Computed values

Within HSE06, the Mg-vacancy pair (Mg_Zn–Vac_Zn) in monoclinic InGaZnO4 (space group #10) (Ga and Zn ordered in rows, charge -1, spin 1/2, about C1 symmetry, nucleus: In with 6 O at 2.09 to 2.24 Å, 4.73 Å from the atom with the most spin) (remark: this charge is never the stable one; the isotropic part lacks core polarization) is found to have a ¹¹⁵In hyperfine A-tensor eigenvalue with the smallest absolute value of -14.2 MHz, an intermediate-magnitude principal value of the ¹¹⁵In hyperfine tensor of -16.0 MHz and a largest-magnitude principal value of the ¹¹⁵In hyperfine tensor of -16.1 MHz.